First-principles data

r2SCAN+U run on SrMn(PO₄)₂ (#12) finished: electrons per atom (filled shells, Mn 3d) = 4.7, band centre from the valence band top (filled shells, Mn 3d) = -4.27 eV, electrons per atom (filled shells, P 3p) = 1.0, band centre from the valence band top (filled shells, P 3p) = -5.03 eV, electrons per atom (filled shells, O 2p) = 5.0, band centre from the valence band top (filled shells, O 2p) = -2.85 eV
r2SCAN+rVV10 run on AlH₅C₆OCl₂ (#2) finished: elastic constant (C44) = 9.7 GPa, elastic constant (C55) = 2.7 GPa, elastic constant (C66) = 5.0 GPa, elastic constant (C14) = -1.3 GPa, elastic constant (C15) = 0.1 GPa, elastic constant (C16) = 0.1 GPa
DFT-r2SCAN run on RhIr8 (I4/mmm) finished: field gradient Vzz (Rh) = -0.47 ×10²¹ V/m², field gradient's asymmetry (Rh) = 0.00
DFT-r2SCAN run on Eu₂InSbO₇ (#74), recoil-free γ-ray resonance absorption by antimony-121 finished: isomer shift against InSb (Sb) = 8.01 mm/s, quadrupole coupling (Sb) = -5.13 mm/s, field gradient Vzz (Sb) = 11.7 ×10²¹ V/m², field gradient's asymmetry (Sb) = 0.37